DFT results

compound	space group	case	experimental value	functional	result
BiCl	P-3m1	-	-	r2SCAN+rVV10	density 6.10 g/cm³; energy above competing phases 257 meV/atom; cohesive energy 2.47 eV/atom; states at Fermi level 0.07 per eV per atom
Ba3YN3	C2/m	-	-	r²SCAN	density 4.70 g/cm³; energy above competing phases 82 meV/atom; cohesive energy 4.44 eV/atom; states at Fermi level 0.35 per eV per atom
Zn2Sb2O5	P2_1/c	non-spin-polarized	-	r2SCAN+U+rVV10	density 5.47 g/cm³
Ca2La2O5	C2/m	-	-	r²SCAN	density 4.69 g/cm³; energy above competing phases 185 meV/atom; cohesive energy 6.21 eV/atom
rocksalt NiO	-	-	density = 6.79 g/cm³ (298 K)	r2SCAN+U	density 6.78 g/cm³; energy above competing phases -93 meV/atom
HfCuAg2	Cmcm	-	-	r²SCAN	density 11.24 g/cm³; energy above competing phases 148 meV/atom; cohesive energy 3.95 eV/atom; states at Fermi level 0.65 per eV per atom
AlGe4	Pmm2	-	-	r²SCAN	density 4.68 g/cm³; energy above competing phases 60 meV/atom; cohesive energy 3.76 eV/atom; states at Fermi level 0.17 per eV per atom
WO2	Pbcn	-	WO2 (monoclinic, P21/c): density = 10.8 g/cm³ (298 K)	r2SCAN+U	density 10.23 g/cm³; energy above competing phases 29 meV/atom